Computed values

We ran r2SCAN+rVV10 on an inhibitor layer of acetic acid (bound by AcOH → C2H3O2* + ½ H2) on bare Pt(111) (1.67 nm² cell, 0.6 molecules per nm²) and found that its mean O–Pt bond distance between adsorbate and surface is 2.07 angstrom, its Bader charge of the largest adsorbed moiety of a molecule, averaged over the molecules is -0.41 e and its change in cell dipole moment relative to the uninhibited surface, positive with the positive end outward is 0.47 e Å.